compound, symmetry, case, functional, result, experimental value
Li2H4O2BrI, Pmm2, +0.5% uniaxial strain along [001], r2SCAN meta-GGA, softest optical mode frequency at q = 0 (negative if unstable) 36.45 cm-1; average electronic part of the relative permittivity 2.979; direction-averaged n(0) 1.726, -
rutile GeO2, P42/mnm, +1% uniaxial strain along [001], QSGW, calculated smallest valence-to-conduction band gap at the same k-point 5.148 eV, "unstrained GeO2 (rutile, P42/mnm): band gap 4.68 eV"